Computed values

| Formula | System | Functional | Remark | Aluminum-carbon distance in the activated complex (bond being broken) [angstrom] | Rigid-slab imaginary frequency at the first-order saddle point, given as a positive number [cm⁻¹] | net Bader charge of the adsorbate at the transition state [e] | ZPE correction to Ea,fwd [eV] |
|---|---|---|---|---|---|---|---|
| reaction Al(CH3)* → Al* + CH3* on Al/Rh-terminated RhAl(110) precovered with 4.0 Cl per nm² | 1.01 nm² of surface per periodic cell | rev-vdW-DF2 | the barrier may be too high, as the path starts above the reactants' lowest state | 2.85 | 70 | 0.44 | -0.03 |